GaAs0.875P0.125/In0.125Al0.75Ga0.125P0.8125Sb0.1875 on GaAs(001) | HSE06 with spin–orbit coupling | hole barrier from the first layer into the second 0.385 eV | calculated first layer's gap 1.40 eV | calculated second layer's gap 1.71 eV
K<sub>0.5</sub>Ag<sub>0.5</sub>NbO<sub>3</sub>/BaTiO<sub>3</sub> heterostructure (substrate: BiScO<sub>3</sub>(001)) | a dielectric-dependent hybrid with spin–orbit coupling | hole barrier from the first layer into the second 0.0922 eV | calculated first layer's gap 2.71 eV | calculated second layer's gap 3.14 eV
β-Al<sub>0.75</sub>In<sub>0.5</sub>Ga<sub>0.75</sub>O<sub>3</sub>/β-Al<sub>1.25</sub>In<sub>0.5</sub>Ga<sub>0.25</sub>O<sub>3</sub> heterostructure (substrate: β-Al<sub>0.5</sub>Ga<sub>1.5</sub>O<sub>3</sub>(010)) | a dielectric-dependent hybrid with spin–orbit coupling (remark: this method failed a lab check: barrier for holes) | hole barrier from the first layer into the second 0.231 eV
InP/CdS0.875Te0.125 on InP(110) | HSE06 with spin–orbit coupling | hole barrier from the first layer into the second 0.432 eV | calculated first layer's gap 1.38 eV | calculated second layer's gap 1.64 eV
InAlN (25% In)/AlN heterostructure (substrate: Al<sub>0.0625</sub>Ga<sub>0.9375</sub>N(0001)) | HSE06 with spin–orbit coupling (remark: this method failed a lab check: barrier for holes) | hole barrier from the first layer into the second 0.282 eV
β-Ga<sub>2</sub>O<sub>3</sub>/β-(Al<sub>0.125</sub>Ga<sub>0.875</sub>)<sub>2</sub>O<sub>3</sub> heterostructure (substrate: β-In<sub>0.25</sub>Ga<sub>1.75</sub>O<sub>3</sub>(010)) | a dielectric-dependent hybrid with spin–orbit coupling (remark: this method failed a lab check: barrier for holes) | hole barrier from the first layer into the second -0.0330 eV
ZnO/Mg0.125Zn0.875O on GaN(0001) | HSE06 with spin–orbit coupling (remark: this method failed a lab check: barrier for holes) | hole barrier from the first layer into the second 0.102 eV
K<sub>0.5</sub>Ag<sub>0.5</sub>NbO<sub>3</sub>/BiScO<sub>3</sub> heterostructure (substrate: AgNbO<sub>3</sub>(001)) | a dielectric-dependent hybrid with spin–orbit coupling | hole barrier from the first layer into the second -0.636 eV | calculated first layer's gap 2.68 eV | calculated second layer's gap 3.61 eV
ZnSTe (93.75% Te)/In<sub>0.125</sub>Al<sub>0.875</sub>P<sub>0.1875</sub>Sb<sub>0.8125</sub> heterostructure (substrate: GaAs<sub>0.125</sub>Sb<sub>0.875</sub>(110)) | HSE06 with spin–orbit coupling | hole barrier from the first layer into the second -0.398 eV | calculated first layer's gap 1.92 eV | calculated second layer's gap 1.36 eV
BaSnO<sub>3</sub>/KNbO<sub>3</sub> heterostructure (substrate: SrHfO<sub>3</sub>(001)) | a dielectric-dependent hybrid with spin–orbit coupling | hole barrier from the first layer into the second -0.646 eV | calculated first layer's gap 3.26 eV | calculated second layer's gap 2.72 eV
PbTiO3/CaHfO3 on AgNbO3(001) | a dielectric-dependent hybrid with spin–orbit coupling | hole barrier from the first layer into the second 1.39 eV | calculated first layer's gap 2.46 eV | calculated second layer's gap 6.72 eV
ZnO/Mg<sub>0.3125</sub>Cd<sub>0.25</sub>Zn<sub>0.4375</sub>O heterostructure (substrate: ZnO(0001)) | HSE06 with spin–orbit coupling (remark: this method failed a lab check: barrier for holes) | hole barrier from the first layer into the second 0.190 eV